DFT results

Zr3Cu (space group P4/mmm); PET-OMat-S (machine-learned potential); lowest optical phonon at the zone centre (negative if imaginary) 109.5 cm⁻¹